Calculated properties

We ran r2SCAN+rVV10 on Sb3AsS6 [Pmc21] and found that its elastic tensor component C44 is 14.7 GPa, its elastic tensor component C55 is 10.2 GPa and its elastic tensor component C66 is 31.1 GPa.
When PtFe4Zr [F-43m] is calculated with r2SCAN meta-GGA, the Bader volume averaged over Zr sites is 12.9 Å^3, the Bader volume averaged over Fe sites is 12.2 Å^3 and the Bader volume averaged over Pt sites is 21.0 Å^3.
We ran r2SCAN meta-GGA on NiZr2Ge [P21/m] and found that its Vzz(Ni) is 0.58 ×10²¹ V/m², its nickel electric field gradient (EFG) asymmetry parameter is 0.43, its magnitude of CQ(Ni) is 2.26 MHz, its highest Ni NQR frequency is 1.16 MHz, its Vzz(Ge) is -1.99 ×10²¹ V/m² and its germanium electric field gradient (EFG) asymmetry parameter is 0.48.
We ran r2SCAN+U shifted to the HSE06 gap on Fe4O5F3 [P1] and found that its theoretical absorption threshold measured from the band-gap energy is 0.41 eV, its photon energy at which the direct absorption coefficient reaches 10 μm⁻¹ is 1.83 eV, its direct contribution to the absorption coefficient at 589 nm is 20 per μm and its ideal solar cell efficiency for a 0.5 μm thick absorber with direct absorption only is 19.5 %.